DFT results

According to r2SCAN+rVV10, the (012) surface of mercury gallium chloride (Hg₂GaCl₅) in P2/c (remark: perhaps lowered by a distortion) has a surface energy of 0.23 J/m2.

According to r2SCAN, the (011) surface of Al2Zr5O13 in P2/m has a surface energy of 0.57 J/m2.

At the r2SCAN level, the (114) Be₂SnSiP₄ surface in I-4 (remark: may be polar) shows a surface energy of 1.19 J/m2.

At the r2SCAN level, the (101) Zn₅SeS₄ surface in I-4m2 shows a surface energy of 0.61 J/m2.

At the r2SCAN level, the (110) surface of spinel CdAl2O4 in Fd-3m shows a surface energy of 1.62 J/m2.

According to r2SCAN, the (001) surface of calcium manganese tin antimonide (Ca₄Mn₄Sn₃Sb) in P4mm has a surface energy of 0.47 J/m2.

According to r2SCAN, the (0001) TmGeO surface in P-3m1 (remark: may be polar) has a surface energy of 1.59 J/m2.

At the r2SCAN level, the (110) intermetallic RbAg₂Au₃ surface in Cmmm shows a surface energy of 0.69 J/m2.

According to r2SCAN, the (100) TlPbZrTaO₆ surface in Aem2 has a surface energy of 0.89 J/m2.

At the r2SCAN level, the (112) surface of InSnO2 in I4mm shows a surface energy of 0.13 J/m2.

According to r2SCAN+rVV10, the (10-10) WC-type ZrS surface has a surface energy of 1.86 J/m2.

According to r2SCAN, the (001) Sc₄GaGe₃O₄ surface in P-4m2 has a surface energy of 1.07 J/m2.